{"formula": "tetragonal IrCoSi2", "sg": "P4/mmm", "xc": "PET-OMat-S (machine-learned potential)", "remark": "doubtful: it relaxed to a cell whose proportions differ from the given one's by over 8%", "ΔEf [eV/atom]": -0.36}
{"formula": "Mg6ZnO7", "sg": "R-3m", "case": "+1.2% biaxial strain in the (0001) plane", "xc": "DFT (PBE)", "average volume per atom [Å^3/atom]": 9.9}
{"formula": "ZrTiGe2", "sg": "Amm2", "xc": "DFT (LDA)", "average volume per atom [Å^3/atom]": 16.6}
{"formula": "trigonal Cd2AsCl", "sg": "P3m1", "case": "+2.4% biaxial strain in (0001), no Poisson relaxation", "xc": "PW91", "average in-plane normal stress (+ tensile, − compressive) [GPa]": 1.889}